crystal; space group; case; functional; result; experiment
LuScO3 (lutetium scandate); R-3, rhombohedral; -; r2SCAN meta-GGA; "calculated density 7.06 g/cc; energy above the convex hull of competing phases 47 meV/atom; cohesive energy per atom 7.19 eV atom⁻¹"; -
RuCd2Sb; P42/mnm, tetragonal; -; r2SCAN meta-GGA; "calculated density 8.27 g/cc; energy above the convex hull of competing phases 117 meV/atom; cohesive energy per atom 2.74 eV atom⁻¹; electronic DOS g(EF) 0.07 per eV per atom"; -
pyrolusite (manganese dioxide); -; -; r2SCAN meta-GGA; "calculated density 5.25 g/cc; energy above the convex hull of competing phases -98 meV/atom; cohesive energy per atom 4.98 eV atom⁻¹"; density = 5 g/cm³ (pyrolusite, specific gravity), cohesive energy = 4.4716 eV per atom (tetragonal, 0 K)
BiNOF6; P-1, triclinic; spin-restricted; r2SCAN+rVV10; "calculated density 4.64 g/cc; cohesive energy per atom 3.31 eV atom⁻¹"; -
Ba4Nb3O10; I4/mmm, tetragonal; -; r2SCAN meta-GGA; "calculated density 6.54 g/cc; energy above the convex hull of competing phases 0 meV/atom; cohesive energy per atom 6.37 eV atom⁻¹; electronic DOS g(EF) 0.26 per eV per atom"; -
NiGeO3; P21/c, monoclinic; -; r2SCAN+U; "calculated density 5.35 g/cc; energy above the convex hull of competing phases 39 meV/atom"; -
BaInP; Pnma, orthorhombic; -; r2SCAN meta-GGA; "calculated density 5.16 g/cc; energy above the convex hull of competing phases 133 meV/atom; cohesive energy per atom 3.44 eV atom⁻¹"; -
Ni3P2; C2/m, monoclinic; -; r2SCAN meta-GGA; "calculated density 6.76 g/cc; energy above the convex hull of competing phases 73 meV/atom; cohesive energy per atom 4.59 eV atom⁻¹; electronic DOS g(EF) 0.44 per eV per atom"; -
Li16Cu5Al11; F-43m; -; r2SCAN meta-GGA; "calculated density 2.62 g/cc; energy above the convex hull of competing phases 11 meV/atom; cohesive energy per atom 2.84 eV atom⁻¹; electronic DOS g(EF) 0.23 per eV per atom"; -
Ta3Te4; P63/m; -; rev-vdW-DF2; "calculated density 9.72 g/cc; energy above the convex hull of competing phases 59 meV/atom; electronic DOS g(EF) 0.47 per eV per atom"; -
CdZnW2N4; P3m1, trigonal; -; r2SCAN+rVV10; "calculated density 11.18 g/cc; energy above the convex hull of competing phases 118 meV/atom; cohesive energy per atom 5.23 eV atom⁻¹; electronic DOS g(EF) 0.16 per eV per atom"; -
TlCu3S2; P-3m1, trigonal; -; r2SCAN meta-GGA; "calculated density 5.49 g/cc; energy above the convex hull of competing phases 18 meV/atom; cohesive energy per atom 3.56 eV atom⁻¹"; -
FeAl3O6; R3, rhombohedral; -; r2SCAN+U; "calculated density 4.33 g/cc; energy above the convex hull of competing phases 29 meV/atom"; -
Na4Cu6O5; P31c, trigonal; -; r2SCAN+U; "calculated density 4.42 g/cc; energy above the convex hull of competing phases 47 meV/atom"; -
Sc3O4F; Cmcm; -; r2SCAN meta-GGA; "calculated density 3.34 g/cc; energy above the convex hull of competing phases 107 meV/atom; cohesive energy per atom 6.87 eV atom⁻¹"; -
zinc-blende CdSe; F-43m; -; r2SCAN+rVV10; "calculated density 5.60 g/cc; energy above the convex hull of competing phases -376 meV/atom; cohesive energy per atom 2.74 eV atom⁻¹"; "density = 5.66 g/cm³ (zinc blende); CdSe (P63mc): cohesive energy = 484 kJ/mol (heats of formation)"